Calculated properties

| compound | system | theory | nearest-neighbour distance from the molecule's H to surface Pt [Å] | z-position of the precursor Hf relative to the top heavy atom of the undisturbed layer [Å] | Bader net charge of the adsorbate [e] |
|---|---|---|---|---|---|
| bare Pt(111) | tetrakis(dimethylamido)hafnium adsorbed on a full inhibitor layer of acetylacetone (enol) (bound by Hacac → C5H7O2* + ½ H2; 2.4 per nm²), less one molecule per cell,, 1.67 nm² cell | r²SCAN+rVV10 | 2.07 | 1.7 | 0.20 |